Calculated properties

Formula, Symmetry, Case, Method, Result
CsO, Cmce, under uniaxial strain of +0.75% in the [010] direction, r2SCAN, lowest Γ-point phonon frequency excluding acoustic modes (imaginary reported as negative) 35.71 cm⁻¹; average electronic part of the relative permittivity 3.027; n∞ (orientational average) 1.740
Cu₃Ni, I4/mmm, in the Cu₃Al lattice, WC, D(E) averaged from about 0.2 eV below to about 0.2 eV above EF 0.531 states/eV per atom; Fermi-surface average of vF 4.857 10⁵ m/s; maximum local spin moment 0.000 μ_B
Ta2SiGe3, C2, -, PBEsol, "D(E) averaged from about 0.2 eV below to about 0.2 eV above EF 0.366 states/eV per atom; Hill shear modulus 93.85 GPa; Young's modulus (Voigt–Reuss–Hill average) 236.9 GPa; free-carrier plasma energy averaged over all directions 4.393 eV; bulk resistivity × MFP, directional mean 15.40 10⁻¹⁶ Ω m²; Poisson's ratio (Voigt–Reuss–Hill average) 0.262"
Ta2WMo, Fm-3m, -, LDA, lowest Γ-point phonon frequency excluding acoustic modes (imaginary reported as negative) 171.1 cm⁻¹